Simulation summary

A thin film exposing the (0001) face of Rh (rhodium) (ca. 11 Å thick, outermost rhodium exchanged for cobalt) was studied in PBEsol, where its magnetization M equals 0.97 μ_B/atom.